DFT results

| crystal | system | theory | remark | QCC C_Q for In-115 [MHz] | EFG tensor asymmetry |
|---|---|---|---|---|---|
| low-density non-crystalline InGaZnO₄ (mass density 4.75 g/cm³) | In atom (bonded to 5 O and 1 H; to 5 O without the defect; 2.21 Å from the defect) at interstitial H (charge -1; as H on metal; nearest metals Ga at 1.6 Å, In at 2.2 Å, Zn at 3.5 Å, Zn at 3.8 Å and In at 4.0 Å) | r2SCAN | such values missed their lab check, which had only other elements; a learned potential made the glass; usually not the lowest form at this charge | 218 | 0.82 |